Computed values

cubic BN (F-43m) with Si/(Si+N) = 3.12% (2.7×10²¹ cm⁻³), periodic doping, neutral charge state, lattice vectors held at pristine r2SCAN values, 3m symmetry at the dopant, SOC off
functional: LAK on r²SCAN geometries
remark: not checked against measurements; another form is close in energy, and other methods may prefer it; other states lie between the host-like edges
computed doping-induced band gap change between the host-like band edges: 0.394 eV